[HSE06] interstitial C atom in the vicinity of the SiO2/Si3N4 interface, 1.3 Å into the amorphous SiO2 from interface 2, bonded to 1 N + 1 O + 1 Si at charge +2, bonded to 1 O + 2 Si at charge -2 (remark: one site in one model; the defect moves or rebonds away from this site; this method missed its lab check; includes rebonding): vertical level above valence band of amorphous Si3N4 (charge -1 to 0) = 0.23 eV, relaxation energy after the vertical transition (charge -1 to 0) = 2.45 eV, mass-weighted displacement ΔQ between the charge states (0/-1) = 7.0 amu^½ Å